Simulation summary

[LDA on r2SCAN+rVV10 geometries] short-circuited W(110)/Hf0.5Zr0.5O2(001)/W(110) capacitor with a polar Pca2_1 film, 8 cation planes thick, ordered alloy, bcc W strained to fit the film, abrupt single-domain model, polarization counted from cubic fluorite, with 1/2 O removed for each outermost cation at its top interface (remark: not checked against measurements): difference in average electron barrier height of the two interfaces (polarization up minus down) = -0.42 eV, areal energy difference ΔE/A (polarised up minus polarised down) = 0.17 J m-2